First-principles data

| Formula | Space group | Case | Functional | Remark | Result | measured |
|---|---|---|---|---|---|---|
| Al2GaN3 | P2 | - | r2SCAN meta-GGA | - | unit cell dimension a 4.414 Å; cell length b 4.409 Å; lattice parameter c 6.978 Å | - |
| Te2GeO6 | P21/c | - | DFT (PBEsol) | - | unit cell dimension a 5.246 Å; cell length b 6.888 Å; lattice parameter c 8.932 Å | - |
| NiPt2Te3 | - | slab model of the (100) surface, around 8 Å in thickness, indices relative to the ordered structure's axes | DFT (PBE) | - | electron work function 4.7 eV | - |
| Ba2N | R-3m | (10-11) slab, 10.1-Å-thick slab | AM05 | - | electron work function 0.2 eV | - |
| Pt6Se5STe6 | P31m | - | r2SCAN+D3(BJ) | - | mean atomic volume 22 Å3/atom | - |
| WMoP2Cl2 | P3m1 | neutral P vacancy (next to 3 W), 24-atom cell, from the pure elements | DFT (PBE) | doubtful: it includes the strain energy of another functional's geometry | formation enthalpy 2.4 eV | - |
| MgZnO2 | C2/m | Au substituting for Zn (site 2 of 2), 1 in 6 | r2SCAN+rVV10 | - | total magnetization of the cell 1 μB; largest local spin magnetic moment μ_spin 0.467 μB | - |
| Sc2ZnN2F2 | F-43m | - | DFT (PBE) | doubtful | hole conductivity effective mass (directional harmonic mean) 3.093 m0 | - |
| 4H-CdI2 | P63mc | nanosheet, layer count 3 | PBE+D3(BJ) | - | ionization potential (IP) 6.2 eV | - |
| CoFe | Cmmm | (100) surface, 8.3 Å film | DFT (PBEsol) | - | mean NN distance 2.360 Å; geometric slab thickness excluding atomic radii 6.892 Å; closest atom–atom distance 2.335 Å | - |
| AlBN2 | R3m | (11-20) slab, 5.7-Å-thick slab | DFT (PBE) | - | γ_surf 0.2 J m-2 | - |
| Cd2Zn3S5 | Cm | neutral Zn vacancy (site 3 of 3), 30-atom cell, from the pure elements | MACE-MPA-0+D3(BJ) (machine-learned potential) | - | formation enthalpy 3.5 eV | - |
| zinc-blende InP | - | - | GFN1-xTB (tight binding) | - | B0 68 GPa | bulk modulus 71.1 GPa (zincblende, ultrasonic) |
| NiPtSiGe | P4mm | - | PET-OMat-S (machine-learned potential) | - | E_mix (ref. PtNiSi2 and PtNiGe2, both P4mm) 10.82 meV/atom | - |
| GeTiO3 | R-3 | nanosheet, layer count 2 | r2SCAN meta-GGA | doubtful: the cells may differ in a second way, such as a distortion that only some of them made, so their differences needn't come from the stated change | ionization potential (IP) 5.6 eV | - |
| Os2Hf Laves phase | - | - | DFT (PBE) | - | formation energy -0.4 eV atom⁻¹ | - |
| In6Au4Rb | P-6m2 | neutral In vacancy (VIn) (11-fold site), 33-atom supercell, elemental reference states | optB88-vdW | doubtful: it includes the strain energy of another functional's geometry | formation enthalpy 0.8 eV | - |
| SrAlSi | P-6m2 | (11-20) surface, 6.4 Å film | r2SCAN meta-GGA | doubtful | electron work function 3.5 eV | - |
| ZnMnS2 | - | slab model of the (110) surface, slab thickness ca. 7 Å, Miller indices {100} referred to the underlying cubic lattice | r2SCAN meta-GGA | - | magnetic moment per atom 1.2 Bohr magnetons per atom | - |
| Ru2GeSi | P21 | - | DFT (PBEsol) | - | formation energy -0.5 eV atom⁻¹ | - |
| ζ′-SnAu5 | - | Pb replacing Sn (PbSn), 1 out of 4 | PET-OMAD-S (machine-learned potential) | - | ΔE_sub 0.6 eV | - |
| L12 Pd3La | Pm-3m | (111) slab, 4.8-Å-thick slab | DFT (PBEsol) | - | mean NN distance 2.801 Å; geometric slab thickness excluding atomic radii 2.871 Å; closest atom–atom distance 2.747 Å | - |
| ZrHfO4 | P21 | - | DFT (PBE) | - | closest atom–atom distance 2.054 Å | - |
| AlInPSb | P3m1 | (11-20) slab, 4.3-Å-thick slab | DFT (PBE) | - | calculated energy gap 1.5 eV | - |